DFT results

compound & system & functional & remark & result \\
\hline
N vacancy with added Cl near the SiO₂/GaN(11̄00) interface & at a depth of 0.5 Å in the GaN from interface 1 & r2SCAN meta-GGA & one site in one model; includes a wider rearrangement of the stack; the carrier is trapped on other atoms nearby; its depth differs with its charge; not checked against measurements & chlorine binding energy (positive when bound, relative to the free atom) for a charge-conserving reaction at q = 0 3.05 eV; binding energy relative to an isolated Cl atom with the Fermi level at the conduction band minimum of GaN (positive = bound) 3.05 eV \\
interfacial In dangling bond backed by two P and one O, with Cl added, in Al₂O₃ on In-terminated InP(001) & 0.4 Å into InP from interface 1 (cation-terminated top (001) face of InP, in contact with Al₂O₃) & r2SCAN meta-GGA & one site in one model; includes a wider rearrangement of the stack; the site was built around H, so may be tight; a lower structure may be missing; the passivant also bonds to other atoms; not checked against measurements & Cl binding energy Eb (free-atom reference, EF at the InP VBM, positive = bound) 3.13 eV; Cl binding energy relative to the gas-phase atom (positive when bound, EF midway between the VBM and CBM of InP) 3.63 eV \\